Computed values

| crystal | symmetry | system | method | remark | result |
|---|---|---|---|---|---|
| PtIr (1 0 0) | No. 129 | thickness t = 8.2 Å | vdW-DF3-opt2 | - | calculated band gap 0.00 eV |
| SnCdBeSiP4 | No. 82 | - | GGA-PBEsol | - | conduction-band effective mass 0.29 m_e |
| ScYLa2O6 | No. 6 | - | r²SCAN | - | lattice constant a 6.083 angstrom; unit cell dimension b 3.961 angstrom; lattice constant c 6.241 angstrom |
| Ga2In3Sc3N8 | No. 8 | neutral In-on-Ga antisite (In_Ga) (5-fold site), 48-atom cell, chemical potentials of the pure elements | HSE | doubtful: it includes the strain energy of another functional's geometry | ΔE_f 0.50 eV |
| Cu2GeO3 (0 1 0) | No. 9 | thickness t = 15.9 Å | HSE | - | mean nearest-neighbor separation 1.800 angstrom; shortest nearest-neighbor distance 1.709 angstrom |
| VMnInF6 (11-20) | No. 149 | thickness t = 8.2 Å | GGA-PBEsol | - | IP 4.47 eV |
| potassium hexafluoroiridate(V) (KIrF6) | No. 166 | (11-20) face, thickness t = 11.4 Å | HISS | - | EA 7.00 eV |
| Cu2Al | P-3m1 | - | LDA | - | calculated band gap 0.00 eV |
| CdHgZn3S5 | Pm | - | M06-SX | doubtful: it includes the strain energy of another functional's geometry | excess enthalpy over a mechanical mixture of R3m Hg2Zn3S5 and R3m Cd2Zn3S5 -0.521 meV/atom |
| A15 AuNb3 | - | - | AM05 | - | DOS near E_F (about ±0.4 eV) 1.188 states/eV per atom |
| Ba3Mn2CoO9 | R3m | - | GAM | - | DOS near E_F (about ±0.4 eV) 0.315 states/eV per atom; spin polarization ratio near the Fermi energy -74.29 %; largest on-site spin moment 2.878 μB |
| W4Ti3 | - | slab cut parallel to the (0001) plane, ~13 Å thick ({111} of the parent cubic lattice), outermost W replaced by Re | r²SCAN | - | WF 4.73 eV |